Calculated properties

formula; system; functional; remark; log₁₀(k / 1 s⁻¹), barrier crossing from an intermediate, T = 25 °C; log₁₀(k / 1 s⁻¹), barrier crossing from an intermediate, T = 250 °C; log₁₀(k / 1 s⁻¹), barrier crossing from an intermediate, T = 600 °C
low-quartz SiO2 (0001) surface capped with F at 9.7 atoms per nm²; "etch step (*O)SiF3 + HF(g) + NH3(g) → *OH + NH3(g) + SiF4(g) (HF breaking the last Si-O back bond, with NH3 as the proton's relay; once the site has reacted with 1 HF), 1.44 nm² cell"; transition-state theory on HSE06-D3(BJ)//r2SCAN+rVV10 with a CCSD(T) cluster correction; "r2SCAN+rVV10 missed its lab check on barriers; a barrierless path may exist"; 0.7; 5.7; 8.4